First-principles data

amorphous Al2O3 on amorphous InGaZn4O7, Zn atom (bonded to 3 O at 1.95 to 2.15 Å and 1 C at 2.13 Å; bonded to the added C; 2.0 Å into the amorphous InGaZn4O7 from the interface) at C on O's site with added H (charge 0; spin moment 1 μB; 1.4 Å into the amorphous InGaZn4O7 from the interface) in a stack by HSE (remark: one small model of the interface; includes a wider rearrangement of the stack; atoms move off their sites) => ground-state IAO charge of Zn 1.44 e
alpha-aluminum oxide (space group R3̄c), Cu-Zn pair (Cuᵢ–Zn_Al), charge +1, spin 1/2, about C1 symmetry, nucleus: Cu with 6 O at 1.95 to 2.09 Å, 1 Zn at 2.18 Å and 1 Al at 2.28 Å, part of the defect and with the most spin by r2SCAN on HSE06 geometries => net unpaired spin inside the atomic Voronoi polyhedron 0.628 electrons